RaFe2(PO4)2 (space group P-1, triclinic) was studied in r²SCAN+U, where its Bader partial charge averaged over Ra sites equals 1.74 e, its Bader partial charge averaged over Fe sites equals 1.51 e, its Bader partial charge averaged over P sites equals 3.85 e and its Bader partial charge averaged over O sites equals -1.56 e.

lithium mercury indium fluoride (LiHgInF6) (space group P42nm, tetragonal) was studied in DFT (r2SCAN), where its Bader partial charge averaged over Li sites equals 0.93 e, its Bader partial charge averaged over Hg sites equals 1.36 e, its Bader partial charge averaged over In sites equals 2.20 e and its Bader partial charge averaged over F sites equals -0.75 e.